Calculated properties

With optB88-vdW, we obtain for Pd$_5$Se$_2$ (C2/c) a density of states within about 0.4 eV of the Fermi level of 0.669 states/eV per atom.
With SevenNet-0 (machine-learned potential), we obtain for a neutral Sc-on-Ir antisite defect ($\mathrm{Sc_{Ir}}$) in In$_3$Ir$_2$Sc$_3$ (P-62m) (vs. pure elements, 24 atoms/cell) (remark: doubtful) a formation energy of 1.5 eV.